HSE06 on r2SCAN geometries predicts that an O atom (bonded to 1 Ga and 2 Zn; to 1 Ga and 3 Zn without the defect; 2.42 Å from the defect) at interstitial H (charge +1; as a hydroxyl; nearest metals Zn at 2.3 Å, Zn at 2.4 Å, Zn at 2.4 Å, Zn at 2.6 Å and Ga at 3.6 Å) in a-GaZnO (Ga:Zn = 1:1) (remark: such values missed their lab check; a learned potential made the glass; the sign means little, as η is near 1) has a quadrupole coupling C_Q of ¹⁷O of 3.93 MHz.

r2SCAN meta-GGA predicts that a substitutional Ir impurity at the N site (IrN) in trigonal Ta$_{2}$N (P$\bar{3}$1m, no. 162) (lowest-energy inequivalent site) (remark: not checked against measurements) has a solution energy (against bulk Ir and N2) of 7.21 eV.

RPBE gives Cu diffusion along the Σ13 (510)[001] symmetric tilt grain boundary in fcc Al (remark: the same calculation in r2SCAN missed its lab check) a segregation energy from its most stable site in bulk Al (negative if bound) of -0.48 eV.

harmonic transition-state theory on optB88-vdW//rev-vdW-DF2 predicts that the reaction Ru(acac)2(CO)2* → Ru(acac)2(CO)* + CO* on Ru(10-15) precovered with 4.1 CH3 per nm² (1.69 nm² cell, acac: acetylacetonate) (remark: the same calculation in rev-vdW-DF2 missed its lab check on clean surfaces' barriers; any barrier to entering the layer is left out; may be too fast, as any rise to the separated fragments isn't counted) has a log10 of the reaction probability per collision from the gas (300 °C, if the layer doesn't block it) of 0.0.

r2SCAN ΔSCF on HSE06 geometries gives a Si atom (bonded to 4 N at 1.69 to 1.81 Å; 1.7 Å from the defect's centre; 3.0 Å into the amorphous Si3N4 from the interface at the N face (000-1) of GaN) at an N vacancy (charge +3; 4.0 Å into the amorphous Si3N4 from the interface at the N face (000-1) of GaN) in a stack of polar-oriented GaN with Si$_{3}$N$_{4}$ overlayers (remark: atoms' shifts narrowly missed their lab check; one small model of the interface; the frozen core made Si's shifts 12% too large in test molecules) a core-level Si 2p binding-energy shift (relative to the mean line inside the amorphous Si3N4 without the defect) of 1.06 eV.

RPBE//rev-vdW-DF2 gives Al(CH$_{3}$)ClI on η2-CuAl(001), Al/Cu termination, axes chosen so that b < c < a (remark: the same calculation in rev-vdW-DF2 missed its lab check on binding energies) a harmonic free energy of adsorption at 10 Pa (200 °C) of 0.12 eV, a harmonic free energy of adsorption at 10 Pa (300 °C) of 0.39 eV and a harmonic free energy of adsorption at 10 Pa (400 °C) of 0.67 eV.

DD-PBE0 on HSE06 geometries gives a substitutional Tc impurity at the Sn site (TcSn) in rutile SnO$_{2}$ (P4$_{2}$/mnm, no. 136) (charge +1, spin 1, about C2h symmetry, nucleus: O with 1 Tc at 1.95 Å and 2 Sn at 2.14 Å, 1.95 Å from the atom with the most spin, mean of 2 alike) an isotropic ¹⁷O hyperfine coupling a of 2.72 MHz, an axial ¹⁷O hyperfine coupling b (A∥ = a + 2b) of -3.42 MHz, a quadrupole coupling eQVzz/h of ¹⁷O of 3.54 MHz and a net spin on the atom (in its Voronoi cell) of 0.006 electrons.

PBEsol on HSE06 geometries predicts that the Sr-La pair (SrHf–LaZr) in HfZrO$_{4}$ (Pc, no. 7) (polar orthorhombic phase, Hf and Zr in alternate (001) planes, charge 0, spin 1/2, about C1 symmetry, nucleus: Zr with 8 O at 2.03 to 2.59 Å, 2.2 Å from the atom with the most spin) (remark: the defect's images may have set the spin's place; the isotropic part lacks core polarization) has an axial ⁹¹Zr hyperfine coupling b (A∥ = a + 2b) of 0.35 MHz.